Computed values

- the aqueous cleavage of the Si-O bond of Si(OH)3-OGe(OH)3 (a cluster model of SiGe's oxide) by H2F3⁻, 3 further explicit waters, etchant at 1 mol/L, associative path: LC-ωPBE-D3(BJ)/SMD//B3LYP-D4 (remark: this method missed its lab check; in ωB97M-V/SMD it lies below a neighboring minimum, so is no barrier from that side) Gibbs free energy change from the isolated reactants to the second transition state (hydrogen transfer) at 25 °C 23.0 kJ mol⁻¹, Gibbs energy of the third activated complex (breaking of the Si-O bond and transfer of H) minus that of the separated reactants at 25 °C 27.2 kJ mol⁻¹
- the aqueous cleavage of the Si-O bond of Si(OH)2-O in the ring Si(OH)2O(SiH2O)4 (a cluster model of SiO2) by HF with HCl, 3 further explicit waters, etchant at 1 mol/L, its parts already together, associative path: LC-ωPBE-D3(BJ)/SMD//B3LYP-D4 (remark: this method missed its lab check; in ωB97M-V/SMD it lies below a neighboring minimum, so is no barrier from that side) Gibbs free energy change from the isolated reactants to the second transition state (hydrogen transfer) at 25 °C 37.4 kJ mol⁻¹
- GaCl2(H2O)-AsH2 + Br2 reaction in water (Ga–As bond oxidation, cluster model of GaAs), stepwise oxidation mechanism, 3 additional explicit waters, etchant concentration 1 mol/L: ωB97M-V/SMD//B3LYP-D4 (remark: this method missed its lab check; in ωB97M-V/SMD it lies below a neighboring minimum, so is no barrier from that side; includes the metal's uptake of water; the metal may hold too few waters) ΔG of TS2 vs. separated reactants (Ga–As cleavage, 25 °C) -163.2 kJ mol⁻¹
- H3PO4-induced splitting of Hf(OH)3-OHf(OH)3 (HfO2 model cluster) at its Hf–O bond under aqueous conditions, 4 additional explicit H₂O, etchant at 1 mol L⁻¹, path starting with binding of the new group at the metal center: ωB97M-V/C-PCM//B3LYP-D4 (remark: this method missed its lab check; in ωB97M-V/SMD it lies below a neighboring minimum, so is no barrier from that side; includes the metal's uptake of water; the metal may hold too few waters; forms with a further bridge, which can be much lower, were left out) Gibbs free energy change from the isolated reactants to the second transition state (hydrogen transfer) at 25 °C -167.5 kJ mol⁻¹
- Sn-O bond breaking by F⁻(aq) in SnO2 modeled as a Sn(OH)3-OSn(OH)3 cluster, 6 additional explicit H₂O, etchant at 1 mol L⁻¹, path starting with binding of the new group at the metal center: PBE0-D3(BJ)/SMD//B3LYP-D4 (remark: this method missed its lab check; no saddle was found, so a constrained structure stands in for it; includes the metal's uptake of water; the metal may hold too few waters; forms with a further bridge, which can be much lower, were left out) ΔG of TS2 vs. separated reactants (Sn–O cleavage, 25 °C) -77.6 kJ mol⁻¹
- reaction [In(OH)3–OSi(OH)3]⁻(aq) + H3PO4(aq) (In–O cleavage, In silicate cluster model), 3 additional explicit H₂O, etchant at 1 mol L⁻¹, path starting with binding of the new group at the metal center: PBE0-D3(BJ)/SMD//B3LYP-D4 (remark: this method missed its lab check; in ωB97M-V/SMD it lies below a neighboring minimum, so is no barrier from that side; includes the metal's uptake of water; the metal may hold too few waters; forms with a further bridge, which can be much lower, were left out) Gibbs free energy change from the isolated reactants to the second transition state (hydrogen transfer) at 25 °C -62.4 kJ mol⁻¹
- the aqueous cleavage of the Si-O bond of Si(OSiH3)F2-OSiH3 (a cluster model of SiO2) by H3PO4 with H3O⁺, 3 further explicit waters, etchant at 1 mol/L, its parts already together, associative path: LC-ωPBE-D3(BJ)/SMD//B3LYP-D4 (remark: this method missed its lab check; in ωB97M-V/SMD it lies below a neighboring minimum, so is no barrier from that side) Gibbs free energy change from the isolated reactants to the second transition state (hydrogen transfer) at 25 °C 47.1 kJ mol⁻¹
- the aqueous cleavage of the Ge-O bond of Ge(OH)3-OGe(OH)3 (a cluster model of GeO2) by F⁻, no further explicit waters, etchant at 1 mol/L, associative path: LC-ωPBE-D3(BJ)/SMD//B3LYP-D4 (remark: this method missed its lab check; the vibrations don't confirm a saddle; with so few waters the separated reactants lie too high, so the etchant seems too reactive) ΔG of TS2 vs. separated reactants (Ge–O cleavage, 25 °C) -7.5 kJ mol⁻¹
- the aqueous cleavage of the Mo-N bond of MoO2(OH)-NHMoO2OH (a cluster model of the oxidised surface of a nitride of Mo) by H3PO4, 3 further explicit waters, etchant at 1 mol/L, a path on which the metal first binds the new group: ωB97M-V/SMD//B3LYP-D4 (remark: this method missed its lab check; in ωB97M-V/SMD it lies below a neighboring minimum, so is no barrier from that side; includes the metal's uptake of water; the metal may hold too few waters; forms with a further bridge, which can be much lower, were left out) Gibbs free energy change from the isolated reactants to the second transition state (hydrogen transfer) at 25 °C -14.5 kJ mol⁻¹
- reaction in water in which H2O2, acting with HF, oxidizes the Si–Ge bond of Si(GeH3)2(OH)-GeH3 (a molecular model of SiGe), 3 more explicit waters, c(etchant) = 1 mol/L, etchant preassembled, oxidation in multiple steps: PBE0-D3(BJ)/SMD//B3LYP-D4 (remark: this method missed its lab check; a structure keeps a stray imaginary mode) ΔG of the second saddle point relative to separated reactants, Ge-O bond formation, Si-Ge and O-O bond rupture, 4 H transfers, 25 °C 80.0 kJ mol⁻¹
- reaction in water in which H2O2, acting with HCl, oxidizes the Ge–Si bond of GeH2(OH)-SiH3 (a molecular model of SiGe), 3 more explicit waters, c(etchant) = 1 mol/L, etchant preassembled, oxidation in multiple steps: LC-ωPBE-D3(BJ)/SMD//B3LYP-D4 (remark: this method missed its lab check; no saddle was found, so a constrained structure stands in for it) ΔG of TS2 vs. separated reactants (Ge–Si cleavage, 25 °C) 90.8 kJ mol⁻¹
- the aqueous oxidation of the Al-N bond of Al(OH)2(H2O)-NH2 (a cluster model of AlN) by H2O2, 3 further explicit waters, etchant at 1 mol/L, multistep oxidation: ωB97M-V/C-PCM//B3LYP-D4 (remark: this method missed its lab check; probably too high, as this functional overestimates saddles with a long O-O bond; includes the metal's uptake of water; the metal may hold too few waters) ΔG‡ of TS2 measured from the separated reactants at 25 °C (N–O formation with Al–N and O–O scission and H transfer) 138.2 kJ mol⁻¹